| Compound | Symmetry | Method | Result |
|---|---|---|---|
| LaLuY2O6 | P3m1 | SevenNet-0 (machine-learned potential) | elastic stiffness constant C44 61.47 GPa; highest Γ-point phonon frequency of the simulation cell 532.2 cm^-1; Poisson's ratio (Hill) 0.404; vL (polycrystal) 4.960 km/s; vt (polycrystal) 1.995 km/s; elastic Debye temperature θD 277.5 K |
| ScYO3 | R32 | MACE-MPA-0+D3(BJ) (machine-learned potential) | elastic stiffness constant C44 71.64 GPa; Poisson's ratio (Hill) 0.300; vL (polycrystal) 7.375 km/s; vt (polycrystal) 3.939 km/s; elastic Debye temperature θD 554.7 K |